Within HSE06+D3, a free-standing 2D crystal of tellurium disulfide (No. 5) (2 layers) is found to have a cleavage energy of 0.2 J/m2.

A free-standing 2D crystal of PbFeO3 (No. 148) (1 layer) was studied in rev-vdW-DF2 (remark: doubtful), where its cleavage energy equals 0.2 J/m2.

Within r²SCAN+D3(BJ), a free-standing 2D crystal of Sn4ZrS2Se8 (No. 8) (1 layer) is found to have a cleavage energy of 0.3 J/m2.

A free-standing 2D crystal of Pt2HfS3Se3 (No. 8) (2 layers) was studied in MACE-MPA-0+D3(BJ) (machine-learned potential), where its cleavage energy equals 0.6 J/m2.